We ran rVV10 on Ga11GeSe6S6 [P3, No. 143] (far pair) and found that its computed largest energy gap near the Fermi level is 0.321 eV and its computed electronic gap between occupied and empty levels is 0.321 eV. When MnF2 (rutile, P42/mnm) is measured, the band gap is 9.0 eV. When MnF2 [Pbcn, No. 60] is calculated with BEEF-vdW, the computed largest energy gap near the Fermi level is 2.728 eV and the computed electronic gap between occupied and empty levels is 2.728 eV.